Computed values

Formula, Space group, Theory, Volume [Å³ per atom]
RuMnLaBaO6, "I-4, #82", MACE-MPA-0 (machine-learned potential), 13